Formula	Symmetry	Method	Result
Mn$_{2}$CrO$_{5}$	P2/c, monoclinic	r²SCAN+U	Mn 3d electron count per atom (filled states) 4.8; occupied Mn 3d band center relative to the valence band maximum -4.53 eV; Cr 3d electron count per atom (filled states) 4.0; occupied Cr 3d band center relative to the valence band maximum -2.80 eV; O 2p electron count per atom (filled states) 5.0; occupied O 2p band center relative to the valence band maximum -4.12 eV
Sc2HfNbO	#123	r2SCAN meta-GGA	mean atoms-in-molecules (AIM) basin volume for Sc 11.9 Å³; mean atoms-in-molecules (AIM) basin volume for Hf 19.9 Å³; mean atoms-in-molecules (AIM) basin volume for Nb 31.7 Å³; mean atoms-in-molecules (AIM) basin volume for O 10.9 Å³
AgGa$_{5}$Al$_{6}$	C2/m, monoclinic	r2SCAN meta-GGA	electronic DOS at the Fermi energy 0.35 per eV per atom
Rh$_{3}$GaAl$_{2}$	P4/mmm, tetragonal	r2SCAN meta-GGA	reflectance at 450 nm 44 %; reflectance at 550 nm 42 %; reflectance at 633 nm 46 %; reflectance at 650 nm 46 %
SrLa$_{2}$Se$_{4}$	Pnma, orthorhombic	HSE06 hybrid DFT	calculated band gap 2.2 eV
Bi4Ir6O19	I23	r2SCAN meta-GGA	electronic DOS at the Fermi energy 0.21 per eV per atom
RbSnGeTe3	Cmcm	r²SCAN+rVV10	volume-normalised absorption cross-section of a small spherical particle in water over 400–700 nm 8.1 μm²/μm³; volume-normalised absorption cross-section of a small spherical particle in water over 700–1350 nm 3.3 μm²/μm³
Ba$_{3}$U$_{2}$SnS$_{9}$	P-3m1, trigonal	r²SCAN+rVV10	formation energy per atom -1.8 eV per atom